Within HSE06 on r²SCAN geometries, an O atom (bonded to 1 In and 2 Ga; 2.97 Å from the defect) at an O vacancy (charge +2; the missing O was bonded to 3 Ga; nearest metals Ga at 2.0 Å, Ga at 2.1 Å, Ga at 2.5 Å, In at 3.0 Å and Ga at 3.3 Å) in amorphous In-Ga oxide (In:Ga = 1:5) (remark: such values missed their lab check; a learned potential made the glass; the sign means little, as η is near 1) is found to have a quadrupole coupling C_Q of ¹⁷O of 5.52 MHz. CH₂NH on Al/Sc-terminated Al₃Sc(111) was studied in RPBE//rev-vdW-DF2 (remark: the same calculation in rev-vdW-DF2 missed its lab check), where its adsorption energy (negative if bound) equals -1.31 eV and its formation energy (against CH4(g), NH3(g) and H2(g)) equals 1.15 eV. a 180° ferroelectric domain wall lying in the (213̄0) plane of wurtzite AlN (an IDB* with a kink every 2½ cells, whose step moves those kinks) was studied in DFT-PBEsol (remark: not checked against measurements), where its wall energy equals 287.6 mJ/m², its barrier for the whole wall to move one step equals 183.2 mJ/m² and its change in polarization across the wall equals 267.3 μC/cm². The reaction Si-CH3 + CH3OH → Si-OCH3 + CH4 of one molecule with one Si-CH3 bond in hydrogenated amorphous silicon carbonitride (SiCN:H) with 39% H (modelled as Si36N22C28H54) (at one 1.86 Å bond picked as typical, with the attacked Si bonded to 3 N and 1 C, and the leaving C to 3 H and 1 Si at angles of 109°, 112° and 113° to the bond, in the product) was studied in r²SCAN+rVV10 (remark: the glass is a bond-switching model), where its Bader charge of the attacked Si equals 3.13 e and its Bader charge of the molecule's O equals -1.40 e. Within DFT-HSE06, an interstitial Au atom (Auᵢ) in cassiterite (tin dioxide) (remark: a lower state may be missing; a charge may not be stable; this method missed its lab check on levels) is found to have a zero phonon line (electron capture at charge +3) of 1.49 eV, a relaxation energy (electron capture at charge +3) of 1.33 eV, a mean phonon energy (electron capture at charge +3) of 47 meV, a lower bound on the Huang Rhys factor (electron capture at charge +3) of 28.2 and a classical barrier to nonradiative capture (electron capture at charge +3) of 0.01 eV. HF adsorbed on θ-TaN(0001) terminated by a complete layer of NH at the sites of the next N (coverage 1.12 per nm², intact) was studied in RPA@PBEsol//r²SCAN+rVV10 (remark: not checked against measurements; an idealized termination), where its adsorption energy (negative if bound) equals -0.33 eV. An O atom (neighbours Ga at 1.80 Å (which has 4 O), In at 2.16 Å (5 O), In at 2.18 Å (6 O); 3.27 Å from the defect) at an O vacancy (charge +1; the missing O was bonded to 3 In and 1 Zn; nearest metals Zn at 1.9 Å, In at 2.1 Å, In at 2.2 Å, In at 2.8 Å and Zn at 3.0 Å) in amorphous InGaZnO_x (In/Ga/Zn molar ratio 5/1/3) was studied in DFT-r2SCAN (remark: not checked against measurements; a learned potential made the glass; it may ionize in a larger cell; this form is never the stable one in HSE06), where its isotropic ¹⁷O hyperfine coupling equals -60.8 MHz, its principal ¹⁷O hyperfine value (smallest in size) equals -53.9 MHz, its principal ¹⁷O hyperfine value (middle in size) equals -54.0 MHz and its principal ¹⁷O hyperfine value (largest in size) equals -74.6 MHz. the gas-phase reaction BiCl2(OSiMe3) → BiCl2 + OSiMe3 was studied in ωB97M(2)//PBE0-D3(BJ) (remark: not checked against measurements), where its bond dissociation enthalpy at 298 K equals 333.0 kJ/mol. dissociation of adsorbed AlH(CH₃)Cl into adsorbed Al(CH₃)Cl and an adsorbed H atom on Al-terminated γ-TiAl(110) was studied in optB88-vdW//rev-vdW-DF2 (remark: this method puts whole depositions too far uphill), where its reaction energy (each species adsorbed separately) equals -0.44 eV. Mo deposition on an Mo(110) substrate by thermal ALD with sequential exposures to MoOCl₄ and then H₂ (doses: 10 Pa for 2 s then 100 Pa for 10 s, with 5 s purges) was studied in a mean-field microkinetic model on RPBE//rev-vdW-DF2 (worse than guessing on published processes) (remark: this model missed its lab check; saturation is unsure, as dense layers rebuild the surface; no growth of Mo; that may be false, as this functional puts deposition too far uphill), where its net Mo growth per cycle (400 °C) equals 0.00 atoms/nm². the gas-phase dissociative ionization e⁻ + CoOCl → CoO⁺ + Cl + 2 e⁻ was studied in ωB97M-V//ωB97X-D3(BJ) (remark: not checked against measurements), where its thermochemical threshold energy at 0 K equals 12.65 eV. Within ωB97M-V//ωB97X-D3(BJ), the gas-phase dissociative ionization e⁻ + ScHEt2 → ScEt2⁺ (rearranged) + H + 2 e⁻ (remark: not checked against measurements) is found to have a thermochemical threshold energy at 0 K of 8.54 eV.